DFT results

compound; symmetry; functional; volume per atom [Å³ per atom]
Mn2Pu3N6; I4/mmm; r2SCAN; 12.1
Y8SiP3Te4; R-3m; r²SCAN+rVV10; 26.0
C8H14Cl4CuN4S2; P-1; r²SCAN+rVV10; 12.0
YRuH4; P21/c; r2SCAN; 8.9